Computed values

1. alpha-sodium monouranate, Na-site Ca (CaNa), 1 out of 8: PBEsol substitutional energy -2.36 eV
2. Ca2InZn3 in Cm, (010) slab, 4.5 Å thick layer: HSE06 work function 3.17 eV
3. Co5Fe2Pd5 in C2/m: HSE06 (remark: doubtful: it includes the strain energy of another functional's geometry) E_f -0.24 eV/atom
4. Ga2N7Sc5 in C2/m: TASK electron band mass 0.42 m_0
5. Co5Ni in P-62m, neutral Ni vacancy (VNi), 36 atoms per supercell: PBEsol+DMFT largest lasting magnetic moment of any d shell in the paramagnetic regime 0.814 μ_B, largest equal-time local magnetic moment of any d shell 1.631 μ_B
6. C5Ta6 in C2/m: r2SCAN+rVV10 volume per atom 11.9 Å³ per atom
7. AuInTe3Zr, slab model of the (010) surface, thickness ≈ 8 Å, indices referred to the ordered cell, Hg substituted for the outermost In: MS1 mean density of states in a window of roughly ±0.2 eV centred on E_F 0.580 states/eV per atom
8. BiCo2MgO6 in R3, neutral Co-on-Mg antisite defect (CoMg), 40 atoms per supercell: PBEsol mean density of states in a window of roughly ±0.4 eV centred on E_F 0.516 states/eV per atom, spin polarization ratio near the Fermi energy -5.52 %, net μ_spin per cell 2.913 μ_B, highest spin magnetic moment among all atomic sites 2.434 μ_B
9. CdS2Se2Zn3 in Pm, neutral Zn-on-Cd antisite defect (ZnCd), 32-atom supercell, elemental reference states: LDA (remark: doubtful: it includes the strain energy of another functional's geometry) defect formation energy 0.00 eV
10. AuGaZr in P3m1, neutral Au-on-Zr antisite defect (AuZr), 54 atoms per supercell: r2SCAN-L mean density of states in a window of roughly ±0.4 eV centred on E_F 0.377 states/eV per atom
11. Br2CuLi4N in Immm: WC (remark: doubtful) harmonic mean of the directional hole effective masses 1.116 m_0
12. BaCaGa2Pt2 in P-3m1: r2SCAN+D3(BJ) mean density of states in a window of roughly ±0.2 eV centred on E_F 0.488 states/eV per atom
13. RhZn7 in Fm-3m, neutral Rh-on-Zn antisite (next to 12 Zn), 32-atom cell, Rh-rich: vdW-DF-cx (remark: doubtful: it includes the strain energy of another functional's geometry) defect formation energy -1.45 eV
14. La2YIn3Te6 in C2/m: PBEsol (remark: without LO-TO splitting) highest-frequency Γ mode without LO–TO splitting 156 1/cm
15. YAg8 in I4/mmm: PBEsol E_f -0.07 eV/atom
16. CuGaIrZn in I-4m2: HSE12 mean density of states in a window of roughly ±0.2 eV centred on E_F 0.216 states/eV per atom, Fermi velocity averaged over the Fermi surface 9.846 10⁵ m/s